[DFT-PBEsol] CsAlBiH (P3m1, #156): formation energy = -0.28 eV/atom
[DFT-HSE06] Mg2ZnCdO4 (I-4): formation energy = -1.97 eV/atom